Calculations on an O atom (neighbours Ga at 1.83 Å (which has 4 O), Ga at 1.85 Å (4 O), Zn at 1.99 Å (4 O); 3.11 Å from the defect) at an O vacancy (charge +2; the missing O was bonded to 3 Ga; nearest metals Ga at 2.5 Å, Ga at 2.6 Å, Ga at 2.8 Å, Zn at 3.5 Å and Ga at 3.6 Å) in amorphous oxide with a metal composition of In:Ga:Zn = 1:2:1 (1 eV line broadening, absolute energy scale set by the measured peak of ZnO) with r²SCAN with half a core hole (remark: not checked against measurements; a learned potential made the glass; includes a lasting rearrangement of the glass) yield a σ_peak (O K-edge absorption, 1st of 4 peaks) of 0.76 Mb, an O K-edge XANES peak height (absolute cross section, 2nd of 4 peaks) of 1.42 Mb, an oxygen K-edge X-ray absorption cross section at peak 3 of 4 of 0.87 Mb and an O K-edge XAS peak cross-section (peak 4 of 4) of 0.61 Mb.